K$_{3}$AgCr$_{2}$O$_{8}$ [P$\bar{3}$m1, trigonal]
functional: GGA-PBE
remark: doubtful
m$_{h}$* (harmonic average over directions): 5.334 m₀

ordered CsCl$_{0.6}$Br$_{0.4}$ [Cmmm, orthorhombic], under uniaxial strain of +2% in the [010] direction
functional: GGA-PBEsol
m$_{h}$* (harmonic average over directions): 1.186 m₀
energy relative to the unstrained structure: 0.924 meV/atom
uniaxial stress σ (positive in tension): 0.447 GPa

BaTiO3 [Amm2]
functional: RPBE
m$_{h}$* (harmonic average over directions): 1.481 m₀

α-Ga2O3 [R-3c], +2% uniaxial strain along [0001]
functional: GGA-PBEsol
m$_{h}$* (harmonic average over directions): 1.296 m₀
energy relative to the unstrained structure: 3.246 meV/atom
uniaxial stress σ (positive in tension): 5.615 GPa

BaZrS$_{3}$ [P3m1, trigonal]
functional: GGA-PBEsol
m$_{h}$* (harmonic average over directions): 0.891 m₀

SnGeSi$_{4}$N$_{8}$ [Pm, monoclinic], +3% biaxial strain parallel to (001), zero out-of-plane strain
functional: GFN1-xTB (tight binding)
remark: doubtful
m$_{h}$* (harmonic average over directions): 2.378 m₀

KLiNb$_{2}$O$_{6}$ [C2, monoclinic], +2.4% biaxial strain parallel to (001), zero out-of-plane strain
functional: rSCAN
remark: doubtful
m$_{h}$* (harmonic average over directions): 1.977 m₀

YAl$_{4}$BN$_{6}$ [P3m1, trigonal], at a pressure of 3 GPa
functional: r²SCAN
remark: doubtful
m$_{h}$* (harmonic average over directions): 0.935 m₀

TiSnS$_{2}$Se$_{2}$ [P3m1, trigonal]
functional: r²SCAN+rVV10
remark: doubtful: the gap is so narrow that the bands may be inverted
m$_{h}$* (harmonic average over directions): 0.203 m₀

TlAlH4 [I4/mcm], +4.5% biaxial strain in the (001) plane
functional: GLLB-SC
m$_{h}$* (harmonic average over directions): 0.501 m₀

Ti2Si3C5 [P3m1], +1% uniaxial strain along [0001]
functional: DFT-LDA
m$_{h}$* (harmonic average over directions): 0.773 m₀
energy relative to the unstrained structure: 1.133 meV/atom
uniaxial stress σ (positive in tension): 3.311 GPa

In$_{2}$GaAlN$_{4}$ [Pm, monoclinic]
functional: r²SCAN
m$_{h}$* (harmonic average over directions): 0.413 m₀

ordered Ge$_{0.5}$Si$_{0.5}$O$_{2}$ [C2/m, monoclinic], at a pressure of 1.5 GPa
functional: GGA-PBEsol
m$_{h}$* (harmonic average over directions): 1.253 m₀

Be$_{2}$ZnF$_{6}$ [C222, orthorhombic]
functional: r²SCAN
m$_{h}$* (harmonic average over directions): 3.817 m₀

InGa3O6 [Cm]
functional: PBE+D3(BJ)
remark: doubtful
m$_{h}$* (harmonic average over directions): 1.538 m₀

GeC3O8 [C2]
functional: DFT-LDA
m$_{h}$* (harmonic average over directions): 2.018 m₀

PbSnTi2O6 [P4/mmm]
functional: GGA-PBEsol
m$_{h}$* (harmonic average over directions): 0.387 m₀

cubic perovskite RbGeI$_{3}$
functional: GGA-PBEsol
remark: doubtful: the gap is so narrow that the bands may be inverted
m$_{h}$* (harmonic average over directions): 0.022 m₀

ordered In$_{0.25}$Sc$_{0.75}$N [Pmm2, orthorhombic], +2% equibiaxial strain in (001)
functional: r²SCAN
remark: doubtful
m$_{h}$* (harmonic average over directions): 0.709 m₀

tetragonal zircon BiVO$_{4}$, under uniaxial strain of +1.2% in the [110] direction
functional: GGA-PBE
m$_{h}$* (harmonic average over directions): 0.893 m₀
energy relative to the unstrained structure: 0.213 meV/atom
uniaxial stress σ (positive in tension): 0.456 GPa

SrPbSn$_{2}$O$_{6}$ [I$\bar{4}$2m, tetragonal]
functional: WC
m$_{h}$* (harmonic average over directions): 1.361 m₀

LaNbO4 [P-4m2]
functional: GGA-PBE
m$_{h}$* (harmonic average over directions): 6.549 m₀

8H-ZnS [P63mc], at 8 GPa
functional: GGA-PBEsol
m$_{h}$* (harmonic average over directions): 0.404 m₀
experiment: ZnS (phase not stated) at ambient pressure: hole mass = 0.58 m_e (300 K, zincblende and wurtzite not distinguished)

ScAlO3 [R3c]
functional: GGA-PBE
m$_{h}$* (harmonic average over directions): 1.095 m₀
isotropic shear modulus μ (Hill approximation): 98.36 GPa
Young's modulus E in the Hill approximation: 249.2 GPa
elastic constant C$_{11}$: 363.3 GPa
elastic constant C$_{12}$: 163.8 GPa
experiment: ScAlO3 (perovskite, Pnma): shear modulus = 140 GPa (isotropic aggregate)